Calculations on cluster of 6 Sn atoms on Rh(111) (lowest-energy structure found, unreacted with the surface) with GGA-PBEsol (remark: the same calculation in r2SCAN+rVV10 missed its lab check; a larger cell may hold a lower, longer shape) yield a binding energy per atom relative to isolated adatoms (positive = bound) of 0.07 eV, an E_detach (one atom to an isolated adatom) of 0.01 eV, an E_frag (4 + 2 atoms, fragments adsorbed) of -0.04 eV and an E_frag (3 + 3 atoms, fragments adsorbed) of 0.00 eV. Calculations on a 6-atom Ru nanocluster on the (101) face of α-cristobalite SiO₂ carrying 2.4 Me3SiO groups/nm² and 2.4 OH groups/nm² (lowest-energy structure found, unreacted with the surface) with rev-vdW-DF2 (remark: the same calculation in r2SCAN+rVV10 missed its lab check; may include a change of the surface itself; an atom lies within the surface; rests on an intact structure that is metastable against reacting with the surface) yield a binding energy per atom relative to isolated adatoms (positive = bound) of 3.07 eV, an E_detach (one atom to an isolated adatom) of 4.04 eV, an E_frag (4 + 2 atoms, fragments adsorbed) of 5.46 eV and an E_frag (3 + 3 atoms, fragments adsorbed) of 5.95 eV. With GGA-PBEsol, we obtain for a 4-atom Rh cluster adsorbed on Si(111) whose top Si atoms each carry one CH₃ (lowest-energy structure found, unreacted with the surface) (remark: the same calculation in r2SCAN+rVV10 missed its lab check; may include a change of the surface itself; an atom lies within the surface; the lowest form lies wholly beneath the top layer; a much lower form may have been missed; the flat form isn't level) a binding energy per atom relative to isolated adatoms (positive = bound) of 0.82 eV, an E_detach (one atom to an isolated adatom) of 1.43 eV, a formation energy per atom relative to the bulk metal of -0.08 eV and a binding energy per atom relative to free atoms (positive = bound) of 6.75 eV. Calculations on cluster of 2 Ti atoms on Pt(111) (lowest-energy configuration found, surface reaction allowed) with r²SCAN+rVV10 (remark: this method missed its lab check; includes a reaction with the surface; the program warned about an electronic state) yield a binding energy per atom relative to isolated adatoms (positive = bound) of 0.42 eV, an E_detach (one atom to an isolated adatom) of 0.84 eV, a formation energy per atom relative to the bulk metal of -2.20 eV and a binding energy per atom relative to free atoms (positive = bound) of 7.07 eV. Calculations on a 4-atom Al cluster on β-Si3N4(10-10) with 4.5 NH2 and 4.5 NH per nm² (lowest form found, unreacted with the surface) with HSE06+D3(BJ)//r²SCAN+rVV10 (remark: the same calculation in r2SCAN+rVV10 missed its lab check; may include a change of the surface itself) yield a binding energy per atom relative to isolated adatoms (positive = bound) of 1.11 eV, a binding energy per atom relative to free atoms (positive = bound) of 2.46 eV and an E_frag (2 + 2 atoms, fragments adsorbed) of 2.36 eV. With RPBE, we obtain for a 4-atom Bi cluster on Al(111) (lowest form found, unreacted with the surface) (remark: the same calculation in r2SCAN+rVV10 missed its lab check) a binding energy per atom relative to isolated adatoms (positive = bound) of -0.17 eV, an E_detach (one atom to an isolated adatom) of -0.25 eV, a binding energy per atom relative to free atoms (positive = bound) of 2.36 eV and an E_frag (2 + 2 atoms, fragments adsorbed) of -0.20 eV. With rev-vdW-DF2, we obtain for a cluster of 4 rhodium atoms on a bare (101̄0)-oriented wurtzite ZnO substrate (lowest-energy structure found, unreacted with the surface) (remark: the same calculation in r2SCAN+rVV10 missed its lab check; the intact adatom is only metastable; its magnetic state differs between methods) a binding energy per atom relative to isolated adatoms (positive = bound) of 1.38 eV and an E_detach (one atom to an isolated adatom) of 1.87 eV. With RPBE, we obtain for a 2-atom rhenium cluster adsorbed on θ-TaN(0001) whose next N sites are all filled by NH (lowest-energy structure found, unreacted with the surface) (remark: the same calculation in r2SCAN+rVV10 missed its lab check; rests on an intact structure that is metastable against reacting with the surface; an idealized termination) a binding energy per atom relative to isolated adatoms (positive = bound) of 0.99 eV, an E_detach (one atom to an isolated adatom) of 1.99 eV, a formation energy per atom relative to the bulk metal of 3.77 eV and a binding energy per atom relative to free atoms (positive = bound) of 3.28 eV.